DFT results

[DFT (PBEsol)] Bi4Te (P-3m1): density = 9.39 g/cm³, energy above competing phases = 5 meV/atom, states at Fermi level = 0.058 per eV per atom
[HSE06 with spin-orbit coupling] hafnium triselenide (HfSe3) (No. 11): inversion energy by HSE06 (negative if inverted) = 1.10 eV, band gap by HSE06 with spin-orbit coupling = 0.49 eV, topological band gap by HSE06 = 0.00 eV
[DFT (r2SCAN)] cesium iron arsenide CsFe2As2 (No. 139): formation energy = -0.41 eV/atom
[DFT (r2SCAN)] Pa2BeB10 (Cmmm): highest vibration at Γ, without the longitudinal shift = 1290 cm⁻¹, lowest optical vibration = 104 cm⁻¹, root-mean-square frequency of the vibrations = 647 cm⁻¹
[DFT (r2SCAN)] alpha-ZrSi (Pnma), spin-orbit: if heavy: resistivity at 300 K of a square wire 8 nm wide in r2SCAN, with any correction for spin-orbit coupling = 54.4 μΩ cm
[hybrid DFT (HSE06)] lead aluminum telluride PbAl2Te4 (No. 66): computed least direct gap = 2.10 eV
[DFT (r2SCAN)] Be4TeSe3 (P-43m): shear modulus = 52 GPa, Young's modulus = 127 GPa
[Boltzmann equation in r2SCAN+U] copper beryllium aluminum oxide CuBe3AlO5 (No. 160), temperature: 300, grain: 20: mean lattice thermal conductivity at 300 K by the Boltzmann equation in r2SCAN+U = 85.06 W/(m K), lattice thermal conductivity in its worst direction at 300 K by the Boltzmann equation in r2SCAN+U = 34.11 W/(m K), ratio of the best direction's lattice thermal conductivity to the worst's at 300 K by the Boltzmann equation in r2SCAN+U = 3.24, mean width of the phonons, as a share of their frequency, at 300 K by the Boltzmann equation in r2SCAN+U = 0.49 %, share of the lattice thermal conductivity that is tunnelling between modes at 300 K by the Boltzmann equation in r2SCAN+U = 0.21 %, mean lattice thermal conductivity in r2SCAN+U at 300 K in grains of 20 nm = 23.0 W/(m K)
[DFT (PBEsol)] calcium rhenium carbide Ca2ReC2 (No. 62): formation energy = 0.00 eV/atom
[DFT (PBEsol)] Li3Pd4Al (Im-3m): formation energy = -0.62 eV/atom
[DFT (r2SCAN)] sodium lithium carbide NaLiC12 (No. 71): net magnetic moment = 0.00 μB/atom
[Boltzmann equation in PET-MAD, on a structure that the potential relaxed and DFT didn't] Cs2NaCuSiTe4 (P212121), temperature: 300: mean width of the phonons, as a share of their frequency, at 300 K by the Boltzmann equation in a learned potential = 25.37 %